First-principles data

Within r2SCAN meta-GGA, In segregated at the Σ3 (112)[1$\bar{1}$0] symmetric tilt grain boundary in fcc Rh (Rh substitutional site, 0.5 Å off the boundary plane, 1 solute/0.71 nm²) (remark: this method missed its lab check) is found to have an impurity segregation energy with respect to the substitutional position in bulk Rh (negative = attractive) of -0.24 eV.